Computed values

We ran DFT (PBEsol) on Fe5Ga (Cmmm) (+0.8% biaxial strain in the (001) plane) and found that its lowest zone-center optical phonon frequency (negative if imaginary) is 91.19 cm-1. When Zn4OTe3 (P-43m) (+1.5% biaxial strain in the (001) plane) is calculated with optB88-vdW, the V/N is 24.8 Å³ per atom. When AsCrF6 (R-3) is calculated with DFT (r2SCAN) (remark: without LO-TO splitting), the highest phonon wavenumber at q = 0 (without LO–TO splitting) is 579 cm-1. We ran PET-OMAD-S (machine-learned potential) on 1T-palladium diselenide (remark: doubtful: it relaxed to a cell whose proportions differ from the given one's by over 8%) and found that its highest Γ-point phonon frequency of the simulation cell is 225.2 cm-1. When trigonal ordered MgSe<sub>0.5</sub>Te<sub>0.5</sub> (P3m1) is calculated with PBEsol on HSE06 bands with spin–orbit coupling, the basal-plane hole mobility at room temperature is 50.14 cm2/V·s, the hole mobility along the c axis at room temperature is 3.131 cm2/V·s, the mean μ<sub>p</sub> within the strained plane at room temperature is 50.14 cm2/V·s and the 300 K hole mobility in the direction normal to the strained plane is 3.131 cm2/V·s. We ran DFT (r2SCAN) on triclinic B<sub>6</sub>N<sub>2</sub>P<sub>2</sub>SbAs (P1) (remark: without LO-TO splitting) and found that its highest phonon wavenumber at q = 0 (without LO–TO splitting) is 1318 cm-1. We ran PET-OMat-S (machine-learned potential) on trigonal BaAg<sub>2</sub>Te<sub>2</sub> (P-3m1) (remark: doubtful: the cell is unstable against strain in DFT) and found that its second-order elastic constant C<sub>11</sub> is 63.86 GPa, its second-order elastic constant C<sub>12</sub> is 28.19 GPa, its second-order elastic constant C<sub>13</sub> is 23.17 GPa, its second-order elastic constant C<sub>33</sub> is 59.63 GPa and its second-order elastic constant C<sub>44</sub> is -5.47 GPa. When tetragonal RuSn<sub>2</sub> (I4/mcm) (-1.6% isotropic strain within the (100) plane) is calculated with DFT (PBEsol), the density of electronic states g(E) within roughly 0.2 eV on either side of the Fermi level is 0.677 states/eV per atom, the ΔE vs. the undeformed cell is 8.042 meV per atom and the mean in-plane normal stress in the tension-positive convention is -4.298 GPa. We ran PET-OMAD-S (machine-learned potential) on Si7C (P-4m2) (-0.8% biaxial strain in the (110) plane) and found that its V/N is 17.1 Å³ per atom. When HfMoGe (Pnma) (+1.5% uniaxial strain along [010]) is calculated with r2SCAN+D3(BJ), the density of electronic states g(E) within roughly 0.4 eV on either side of the Fermi level is 0.407 states/eV per atom, the ΔE vs. the undeformed cell is 1.661 meV per atom and the longitudinal stress in uniaxial tension (+) or compression (−) is 2.182 GPa. We ran DFT (r2SCAN) on orthorhombic ordered InP<sub>0.5</sub>Sb<sub>0.5</sub> (Pmn2<sub>1</sub>) (remark: without LO-TO splitting) and found that its highest phonon wavenumber at q = 0 (without LO–TO splitting) is 307 cm-1. We ran DFT (PBEsol) on Zr₂MnVPt₄ (Cmmm) (remark: doubtful; without LO-TO splitting) and found that its highest phonon wavenumber at q = 0 (without LO–TO splitting) is 251 cm-1. We ran AM05 on orthorhombic Na<sub>3</sub>Ba<sub>2</sub>CaP<sub>2</sub>Bi (Amm2) and found that its m<sub>e</sub>* is 0.17 mₑ. We ran MS1 on Pd3Au (I4/mmm) (at 2 GPa) and found that its density of electronic states g(E) within roughly 0.2 eV on either side of the Fermi level is 1.410 states/eV per atom and its average Fermi velocity is 2.670 10⁵ m/s. In experiments on unstrained GeO2 (rutile, P42/mnm), the band gap is 4.68 eV. We ran hybrid DFT (HSE06) on argutite (germanium oxide) (-0.75% isotropic strain within the (110) plane) and found that its computed minimum direct band gap is 3.947 eV. When Ag₂Ga₂SeSTe₂ (C2) is calculated with DFT (PBEsol), the V/N is 25.8 Å³ per atom. When rhombohedral ordered Ca<sub>0.5</sub>Sr<sub>0.5</sub>F (R-3m) is calculated with PET-MAD-S 1.6 (machine-learned potential), the V/N is 21.8 Å³ per atom. We ran PBEsol+SOC on tetragonal Y<sub>2</sub>ZnIn (P4/mmm) (uniaxial [001] strain of +2.4%) and found that its density of electronic states g(E) within roughly 0.2 eV on either side of the Fermi level is 0.767 states/eV per atom and its average Fermi velocity is 3.157 10⁵ m/s. We ran DFT (r2SCAN) on tetragonal Mn<sub>2</sub>RuAl<sub>2</sub>Ga (I4mm) and found that its formation energy from the elements is -0.39 eV/atom. When MgGaAl (Imma) is calculated with r2SCAN-L, the V/N is 18.0 Å³ per atom. We ran PBEsol+DMFT on tetragonal Zr<sub>2</sub>Ti<sub>2</sub>PbP (I4mm) and found that its maximum dynamically screened moment of a d shell in the paramagnetic state is 0.282 Bohr magnetons, its maximum equal-time d-shell moment is 1.668 Bohr magnetons and its quasiparticle mass renormalization is 1.232. We ran SevenNet-l3i5 (machine-learned potential) on orthorhombic LaAgO<sub>3</sub> (Ama2) and found that its arithmetic mean of the Voigt and Reuss shear moduli is 35.14 GPa, its Young's modulus (Voigt–Reuss–Hill average) is 93.06 GPa, its Poisson's ratio (Hill) is 0.324, its polycrystalline longitudinal sound velocity is 4.621 km/s, its polycrystalline transverse sound velocity is 2.357 km/s and its θ<sub>D</sub> from elastic constants is 315.5 K. We ran DFT (r2SCAN) on orthorhombic Zr<sub>3</sub>TiPb<sub>2</sub>O<sub>4</sub> (Amm2) and found that its density of electronic states g(E) within roughly 0.4 eV on either side of the Fermi level is 0.384 states/eV per atom, its spin polarization near the Fermi level is 29.56 %, its highest Γ-point phonon frequency of the simulation cell is 607.4 cm-1, its maximum local spin moment is 1.099 Bohr magnetons and its alloy formation enthalpy from the I4/mmm parent compounds Zr<sub>2</sub>PbO<sub>2</sub> and Ti<sub>2</sub>PbO<sub>2</sub> is -7.181 meV per atom. When triclinic CsLiTeBrCl<sub>5</sub> (P1) is calculated with PET-OMAD-S (machine-learned potential), the compression modulus is 12 GPa. When rhombohedral Sr₂AsBr (#166) (+2.4% biaxial strain parallel to (0001)) is calculated with DFT (r2SCAN), the V/N is 34.1 Å³ per atom. We ran AM05 on monoclinic Rb<sub>2</sub>Li<sub>2</sub>ThO<sub>4</sub> (C2/m) (remark: doubtful) and found that its hole effective mass m<sub>h</sub>* harmonically averaged over directions is 3.215 mₑ. We ran hybrid DFT (HSE06) on tetragonal NaAlPo<sub>2</sub> (I4/mcm) and found that its computed energy band gap is 1.44 eV. We ran DFT (r2SCAN) on tetragonal InGa<sub>2</sub>P<sub>2</sub>As (I-4m2) and found that its V/N is 22.8 Å³ per atom. We ran hybrid DFT (HSE06) on monoclinic BeZn<sub>4</sub>Se<sub>4</sub>Te (Cm) and found that its formation energy from the elements is -0.80 eV/atom. We ran optPBE-vdW on cubic Cr<sub>2</sub>Pt (Fd-3m) (remark: without LO-TO splitting) and found that its highest phonon wavenumber at q = 0 (without LO–TO splitting) is 272 cm-1. We ran MACE-MPA-0 (machine-learned potential) on hexagonal Ti<sub>6</sub>BSb<sub>2</sub> (P-62m) and found that its compression modulus is 144 GPa. We ran PET-OMat-S (machine-learned potential) on hexagonal NaBC (P6<sub>3</sub>/mmc) (+1.5% isotropic strain within the (0001) plane) and found that its V/N is 9.9 Å³ per atom.